Computed values

| Crystal | Space group | System | Theory | Remark | Result |
|---|---|---|---|---|---|
| hydrogen-terminated Ge(111) surface | - | reaction GaCH3(g) + H* → GaH(CH3)* (insertion in a surface bond) at a surface Ge atom, slab model with a 1.25 nm² lateral cell | HSE06-D3(BJ)//r2SCAN+rVV10 | not checked against measurements | E$_{a}$ from the adsorbed state 0.67 eV; transition-state energy relative to the separated reactants 0.19 eV; reverse barrier height E$_{b}$,rev 1.73 eV; effective energy barrier (largest climb from any state to any later state on the path) 0.67 eV |
| monoclinic HfO$_{2}$ | P2$_{1}$/c | $\mathrm{V_{O}}$-$\mathrm{Si_{Hf}}$ complex, on O bonded to 3 Hf at 2.08 Å on average, magnetization 1 μB per cell at charge -1 and 0 μB per cell at charge -2 | DFT (r2SCAN) | such barriers missed their lab check, and real ones can be far lower | classical electron capture barrier at charge -1 from the configuration coordinate diagram 0.12 eV; Marcus barrier height for electron trapping at the defect with charge -1 0.12 eV |